Calculated properties

Task: estimate the r2SCAN ΔSCF on r2SCAN+rVV10 geometries result for an S atom (in F2S; bonded to 2 F, and to O and Ir of the surface) of reacted SF4 (split into F2OS (with O from the slab, on Ir) and 2 × F (on Ir)) on (2×2)-O_fcc/Ir(111) at θ_O = 0.25 (adsorbed at an areal density of 0.98/nm²) (remark: its lab check passed, but had no case like this; other products may be lower).
Answer: sulfur 2p3/2 electron binding energy below the Fermi level after calibration against a single experimental peak 167.52 eV

Q: What does PBEsol ΔSCF on r2SCAN+rVV10 geometries give for an S atom (bonded to H and C, and to 2 Ru of the surface) of intact adsorbed BuSH on pristine ruthenium (0001) substrate (adsorbed at an areal density of 0.99/nm²) (remark: its lab check passed, but had no case like this; at best metastable, as a reacted form is lower)?
A: The sulfur 2p3/2 electron binding energy below the Fermi level after calibration against a single experimental peak is 163.98 eV.

Q: What does PBEsol ΔSCF on r2SCAN+rVV10 geometries give for an S atom (bonded to O of the surface; accepting 2 H bonds from O) of adsorbed atomic S on hydroxylated α-Al2O3(0001), with 15.3 bridging OH per nm² (coverage 0.73 per nm²) (remark: its lab check passed, but had no case like this; less sure, as electrons probably drifted into a level that the hole pulls down)?
A: The S 2p3/2 XPS peak position on a binding-energy scale zeroed at the adsorbate-free surface's vacuum level and calibrated with one measured line is 166.27 eV.

Task: estimate the PBEsol ΔSCF on r2SCAN+rVV10 geometries result for an S atom (in Br2HHfS; bonded to H and Hf; accepting an H bond from O) of the adsorbed product of the step O-HfBr3* + H2S → O-HfBr2(SH)* + HBr (earlier: HfBr4 binds at O-H and loses Br as HBr) on α-cristobalite SiO2(101) with 4.9 single silanols per nm² (coverage 0.61 per nm²) (remark: its lab check passed, but had no case like this; the product may have lower forms).
Answer: S 2p3/2 XPS peak position on a binding-energy scale zeroed at the adsorbate-free surface's vacuum level and calibrated with one measured line 167.94 eV